molybdenum (Mo) (space group No. 229), periodically ordered alloy containing 1 Mg_Mo per 16 Mo lattice sites, Mo15Mg (Pm-3m), neutral cell, [100] uniaxial tension with lateral and shear stresses relaxed | r2SCAN | length of the most stretched Mo–Mo bond at 0% tensile strain 3.195 Å | length of the most stretched Mo–Mo bond at 1% tensile strain 3.231 Å | length of the most stretched Mo–Mo bond at 2.5% tensile strain 3.285 Å | length of the most stretched Mo–Mo bond at 5% tensile strain 3.377 Å | length of the most stretched Mo–Mo bond at 7.5% tensile strain 3.468 Å | length of the most stretched Mo–Mo bond at 10% tensile strain 3.558 Å